Calculated properties

the asymmetric 8.2° tilt grain boundary about [0001], (1 -2 1 0)/(3 -8 5 0) in hcp Ru by PBEsol + Landauer transport (remark: the same calculation in r2SCAN missed its lab check; a lower structure may exist) → specific resistance 0.276 fΩ m², mean electron reflection probability (incident from the (1 -2 1 0) grain) 28.2 %, mean electron reflection probability (incident from the (3 -8 5 0) grain) 28.9 %, Landauer conductance per area 1.034 ×10¹⁵ S/m²
fcc Cu(111) / Hf-terminated CuAl2-type Hf2Si(110) junction, bottom-up sequence, lattice matching 13:3 (surface cells), largest strain 0.9%, in-plane rotation of close-packed rows 11° per successive crystal by PBEsol + Landauer transport (remark: the same calculation in r2SCAN missed its lab check on sharp joins of pure metals; an idealized interface) → specific resistance 3.64 fΩ m², mean electron reflection probability (incident from the lower Cu) 84.4 %, mean electron reflection probability (incident from the upper Hf2Si) 42.6 %, Landauer conductance per area 0.1743 ×10¹⁵ S/m²